Calculated properties

| Formula | Space group | Case | Method | Closest He-Al contact [Å] | Closest He-Cu contact [Å] | Distance from He to the nearest ideal Al lattice site [Å] | Jump length of He [Å] |
|---|---|---|---|---|---|---|---|
| CuAl2 | I4/mcm | He migration by the interstitial mechanism, at the highest saddle for diffusion in three dimensions, He next to 4 Al and 2 Cu | DFT-r2SCAN | 2.05 | 2.38 | 1.61 | 2.41 |